DFT results

Calculations on Ti2P (Pnma) with r2SCAN meta-GGA yield an interband ε2 (3 eV) of 15 and an interband ε2 (5 eV) of 9.4.
With r2SCAN meta-GGA, we obtain for KBa2Bi2O7 (I4mm) an interband ε2 (3 eV) of 1.8 and an interband ε2 (5 eV) of 2.7.
With r2SCAN meta-GGA, we obtain for Rh2AgGa2 (P4/mbm) an interband ε2 (0.5 eV) of 61, an interband ε2 (0.75 eV) of 39, an interband ε2 (1 eV) of 33, an interband ε2 (1.25 eV) of 24, an interband ε2 (1.5 eV) of 21 and an interband ε2 (2 eV) of 12.
With r2SCAN meta-GGA, we obtain for La4Ag3Ga2 (P-3m1) an interband ε2 (0.5 eV) of 77, an interband ε2 (0.75 eV) of 53, an interband ε2 (1 eV) of 34, an interband ε2 (1.25 eV) of 31, an interband ε2 (1.5 eV) of 25 and an interband ε2 (2 eV) of 21.
With r2SCAN meta-GGA, we obtain for CaY2Ga6 (P6/mmm) an interband ε2 (3 eV) of 11 and an interband ε2 (5 eV) of 9.0.
With r2SCAN meta-GGA, we obtain for UPH (P-6m2) an interband ε2 (3 eV) of 15 and an interband ε2 (5 eV) of 5.7.
With r2SCAN meta-GGA, we obtain for Y3Zr3Rh9Si2 (P-62m) an interband ε2 (3 eV) of 15 and an interband ε2 (5 eV) of 11.
Calculations on Sc4AsS3 (Cmmm) with r2SCAN meta-GGA yield an interband ε2 (3 eV) of 4.0 and an interband ε2 (5 eV) of 6.6.
With r2SCAN meta-GGA, we obtain for SrAu11Zn (C2/m) an interband ε2 (3 eV) of 7.8 and an interband ε2 (5 eV) of 5.1.
Calculations on CaCu2Zn2 (I4/mmm) with r2SCAN meta-GGA yield an interband ε2 (0.5 eV) of 132, an interband ε2 (0.75 eV) of 43, an interband ε2 (1 eV) of 26, an interband ε2 (1.25 eV) of 19, an interband ε2 (1.5 eV) of 17 and an interband ε2 (2 eV) of 7.7.
With r2SCAN meta-GGA, we obtain for LiMnTeO6 (P312) an interband ε2 (3 eV) of 1.7 and an interband ε2 (5 eV) of 4.3.
Calculations on Ba5Rh2Ag (I4/mcm) with r2SCAN meta-GGA yield an interband ε2 (0.5 eV) of 46, an interband ε2 (0.75 eV) of 30, an interband ε2 (1 eV) of 23, an interband ε2 (1.25 eV) of 19, an interband ε2 (1.5 eV) of 20 and an interband ε2 (2 eV) of 18.
Calculations on TiWCr (I4mm) with r2SCAN meta-GGA yield an interband ε2 (3 eV) of 24 and an interband ε2 (5 eV) of 16.
With r2SCAN meta-GGA, we obtain for YPtP (P63/mmc) an interband ε2 (0.5 eV) of 17, an interband ε2 (0.75 eV) of 26, an interband ε2 (1 eV) of 17, an interband ε2 (1.25 eV) of 18, an interband ε2 (1.5 eV) of 17 and an interband ε2 (2 eV) of 12.
With r2SCAN meta-GGA, we obtain for Sc2RuGe2 (P4/mbm) an interband ε2 (0.5 eV) of 38, an interband ε2 (0.75 eV) of 17, an interband ε2 (1 eV) of 17, an interband ε2 (1.25 eV) of 17, an interband ε2 (1.5 eV) of 13 and an interband ε2 (2 eV) of 18.
With r2SCAN+rVV10, we obtain for LaGeBi (Cmcm) an interband ε2 (0.5 eV) of 44, an interband ε2 (0.75 eV) of 32, an interband ε2 (1 eV) of 25, an interband ε2 (1.25 eV) of 18, an interband ε2 (1.5 eV) of 14 and an interband ε2 (2 eV) of 14.
With r2SCAN meta-GGA, we obtain for Ca2RuCu3Ge4 (P-4m2) an interband ε2 (0.5 eV) of 50, an interband ε2 (0.75 eV) of 28, an interband ε2 (1 eV) of 29, an interband ε2 (1.25 eV) of 37, an interband ε2 (1.5 eV) of 23 and an interband ε2 (2 eV) of 12.
With r2SCAN meta-GGA, we obtain for ScRhAl (Pnma) an interband ε2 (3 eV) of 14 and an interband ε2 (5 eV) of 7.4.
Calculations on Au6AlSn (C2/m) with r2SCAN meta-GGA yield an interband ε2 (0.5 eV) of 92, an interband ε2 (0.75 eV) of 64, an interband ε2 (1 eV) of 54, an interband ε2 (1.25 eV) of 40, an interband ε2 (1.5 eV) of 29 and an interband ε2 (2 eV) of 18.
With r2SCAN meta-GGA, we obtain for Mg4PdPt3 (R-3m) an interband ε2 (0.5 eV) of 120, an interband ε2 (0.75 eV) of 31, an interband ε2 (1 eV) of 18, an interband ε2 (1.25 eV) of 16, an interband ε2 (1.5 eV) of 15 and an interband ε2 (2 eV) of 13.
Calculations on CuInGa5 (P4/mmm) with r2SCAN meta-GGA yield an interband ε2 (3 eV) of 6.6 and an interband ε2 (5 eV) of 2.3.
Calculations on Na2MgPb (P63/mmc) with r2SCAN meta-GGA yield an interband ε2 (3 eV) of 14 and an interband ε2 (5 eV) of 3.1.
Calculations on Li2La2Si3 (Cmcm) with r2SCAN meta-GGA yield an interband ε2 (0.5 eV) of 35, an interband ε2 (0.75 eV) of 22, an interband ε2 (1 eV) of 14, an interband ε2 (1.25 eV) of 13, an interband ε2 (1.5 eV) of 16 and an interband ε2 (2 eV) of 18.
With r2SCAN meta-GGA, we obtain for FeRh2Zn (P4/mmm) an interband ε2 (0.5 eV) of 43, an interband ε2 (0.75 eV) of 42, an interband ε2 (1 eV) of 34, an interband ε2 (1.25 eV) of 39, an interband ε2 (1.5 eV) of 40 and an interband ε2 (2 eV) of 31.
Calculations on Ni4GaGe (Pmc21) with r2SCAN meta-GGA yield an interband ε2 (0.5 eV) of 75, an interband ε2 (0.75 eV) of 77, an interband ε2 (1 eV) of 48, an interband ε2 (1.25 eV) of 31, an interband ε2 (1.5 eV) of 26 and an interband ε2 (2 eV) of 16.
With r2SCAN meta-GGA, we obtain for ordered Hf0.5Ti0.5Au2 (P4/mmm) an interband ε2 (0.5 eV) of 20, an interband ε2 (0.75 eV) of 30, an interband ε2 (1 eV) of 24, an interband ε2 (1.25 eV) of 19, an interband ε2 (1.5 eV) of 18 and an interband ε2 (2 eV) of 20.
Calculations on Ca2Ni3CuGe4 (P-4m2) with r2SCAN meta-GGA yield an interband ε2 (3 eV) of 6.5 and an interband ε2 (5 eV) of 7.9.
With r2SCAN meta-GGA, we obtain for MgAg2Sn (P4/mmm) an interband ε2 (3 eV) of 12 and an interband ε2 (5 eV) of 2.4.
With r2SCAN meta-GGA, we obtain for FeNiGa (P3m1) an interband ε2 (0.5 eV) of 40, an interband ε2 (0.75 eV) of 27, an interband ε2 (1 eV) of 21, an interband ε2 (1.25 eV) of 15, an interband ε2 (1.5 eV) of 16 and an interband ε2 (2 eV) of 16.
Calculations on Y2NbC2 (C2/c) with r2SCAN meta-GGA yield an interband ε2 (0.5 eV) of 30, an interband ε2 (0.75 eV) of 32, an interband ε2 (1 eV) of 22, an interband ε2 (1.25 eV) of 17, an interband ε2 (1.5 eV) of 13 and an interband ε2 (2 eV) of 8.2.
With r2SCAN meta-GGA, we obtain for Y3PdAg2In3 (P-62m) an interband ε2 (0.5 eV) of 25, an interband ε2 (0.75 eV) of 43, an interband ε2 (1 eV) of 28, an interband ε2 (1.25 eV) of 20, an interband ε2 (1.5 eV) of 23 and an interband ε2 (2 eV) of 15.
With r2SCAN meta-GGA, we obtain for HfAlSi (Cmcm) an interband ε2 (3 eV) of 20 and an interband ε2 (5 eV) of 13.